r2SCAN run on intermetallic BaPd3Sn2 (space group P6/mmm, No. 191) finished: Pd quadrupolar coupling magnitude = 53.0 MHz, highest Pd NQR frequency = 15.8 MHz, Sn-site V_zz = -12.4 ×10²¹ V/m², η_Q(Sn) = 0.00
r2SCAN run on lithium thorium silicide (LiTh2Si2) (space group P4/mbm, No. 127) finished: enthalpy of formation = -0.63 eV per atom
r2SCAN+rVV10 shifted to the HSE06 gap run on barium lanthanum uranium phosphide (Ba3La2UP6) (space group C2/m, No. 12) finished: long-wavelength limit of the optical refractive index n_∞ = 3.35, high-frequency relative permittivity = 11.2, 589 nm refractive index = 3.54, optical birefringence (λ → ∞) = 0.142, birefringence Δn at 589 nm = 0.467, photon energy at which the direct absorption coefficient reaches 1 μm⁻¹ = 1.19 eV
r2SCAN run on intermetallic Sr2AgAu (space group Amm2, No. 38) (remark: metallic, and in good metals electrons carry most of the heat) finished: K/μ = 2.15, longitudinal sound velocity v_L = 3.00 km s⁻¹, transverse sound velocity = 1.61 km s⁻¹, average sound velocity = 1.79 km s⁻¹, T_Debye = 171 K, lower limit of lattice thermal conductivity = 0.35 W/m·K
r2SCAN run on intermetallic ScNi4Sn (space group F-43m, No. 216) finished: reflectance at 450 nm = 51 %, reflectance at 550 nm = 58 %, reflectance at 633 nm = 53 %, reflectance at 650 nm = 52 %
r2SCAN run on Ti2Mn2CoRhSi2 (space group P-4m2, No. 115) finished: average Bader volume per Ti atom = 8.6 Å³, average Bader volume per Mn atom = 11.8 Å³, average Bader volume per Co atom = 12.9 Å³, average Bader volume per Rh atom = 16.6 Å³, average Bader volume per Si atom = 12.9 Å³
r2SCAN+rVV10 run on Pb2Sb2S5 (space group Pnma, No. 62) finished: effective mass of holes in the b direction = 0.46 m0, m_h* along c = 0.79 m0, a-axis hole effective mass = 4.7 m0
r2SCAN run on calcium yttrium gold silicide (CaYAuSi3) (space group Fmmm, No. 69) finished: reflectance at 450 nm = 45 %, reflectance at 550 nm = 48 %, reflectance at 633 nm = 45 %, reflectance at 650 nm = 44 %
r2SCAN+rVV10 run on Tl6In3Br14 (space group P3) finished: number of electrons in occupied 6s states per Tl atom = 2.0, occupied Tl 6s band center relative to the valence band maximum = -4.93 eV, number of electrons in occupied 6p states per Tl atom = 0.8, number of electrons in occupied 5s states per In atom = 1.1, occupied In 5s band center relative to the valence band maximum = -6.45 eV, number of electrons in occupied 5p states per In atom = 1.4
r2SCAN+rVV10 run on TlSrSCl (space group R3m, No. 160) finished: ab-plane effective electron mass = 1.2 m0, effective electron mass in the c direction = 2.4 m0
r2SCAN run on La2GaSbO7 (space group Imma, No. 74) finished: electron effective mass m* = 0.38 m0
r2SCAN+rVV10 run on zinc gallium antimonide (ZnGaSb2) (space group I-42d, No. 122), 121Sb Mössbauer parameters finished: isomer shift (IS) at the Sb site relative to InSb = 0.10 mm/s, Mössbauer quadrupole coupling of antimony = -2.53 mm/s, Sb-site V_zz = 5.77 ×10²¹ V/m², η_Q(Sb) = 0.78
r2SCAN run on intermetallic Ca5Mg4In4 (space group I4/m, No. 87) finished: C16 = 6.2 GPa
r2SCAN run on barium zinc indium oxide (Ba3Zn5In2O11) (space group F-43m, No. 216) finished: mean net atomic charge of Ba from Bader analysis = 1.56 e, mean net atomic charge of Zn from Bader analysis = 1.24 e, mean net atomic charge of In from Bader analysis = 1.92 e, mean net atomic charge of O from Bader analysis = -1.34 e
r2SCAN run on intermetallic NbNi4Ru (space group F-43m, No. 216) finished: reflection dip wavelength λ_dip = 480 nm, reflectivity at the bottom of the spectral dip = 60 %
r2SCAN run on intermetallic Ta2VMn3 (space group P4/mmm, No. 123) finished: average Bader volume per Ta atom = 14.2 Å³, average Bader volume per V atom = 10.4 Å³, average Bader volume per Mn atom = 13.7 Å³